Calculated properties

thermal ALD of molybdenum on Mo(321) with MoO$_{2}$Br$_{2}$ as the precursor, followed by O$_{2}$ and then H$_{2}$, doses: 10 Pa for 2 s then 100 Pa for 10 s then 100 Pa for 10 s, with 5 s purges / a mean-field microkinetic model on optB88-vdW//rev-vdW-DF2 (worse than guessing on published processes) (remark: this model missed its lab check; every site acts as a step edge in the model; saturation is unsure, as dense layers rebuild the surface; no growth of Mo, with solid MoO2 favoured; that may be false, as this functional puts deposition too far uphill) / net Mo loading per cycle at T = 100 °C: 0.00 atoms/nm² / net Mo loading per cycle at T = 200 °C: 0.00 atoms/nm² / net Mo loading per cycle at T = 300 °C: 0.00 atoms/nm² / net Mo loading per cycle at T = 400 °C: 0.00 atoms/nm²